AM05 predicts that Ba3Cr2O8 in R-3m, No. 166 has a density of states within about 0.4 eV of the Fermi level of 0.407 states/eV per atom, a spin polarisation near the Fermi level of 95.20 % and a largest spin moment on one atom of 0.859 μB. r²SCAN gives Re3Pb in P4mm, No. 99 a density of states within about 0.4 eV of the Fermi level of 0.732 states/eV per atom.